r2SCAN meta-GGA gives monoclinic PtRh3La6 (space group P21/m) a G-modulus of 13 GPa and a Young's modulus (Y) of 36 GPa. r2SCAN meta-GGA predicts that La3ScO6 (space group Ia-3) has a G-modulus of 46 GPa and a Young's modulus (Y) of 124 GPa. r2SCAN meta-GGA gives hexagonal DyTb (space group P-6m2) a G-modulus of 27 GPa and a Young's modulus (Y) of 67 GPa. r2SCAN meta-GGA gives rhombohedral V6Ta7 (space group R-3m) a G-modulus of 51 GPa and a Young's modulus (Y) of 142 GPa.